First-principles data

Calculations on a free-standing 2D crystal of Ga6Te3Se2S (uniaxial strain ε_xx = +3%, x ∥ shortest lattice vector) with PBE0 yield a calculated lowest direct band-gap energy E_dir of 2.325 eV.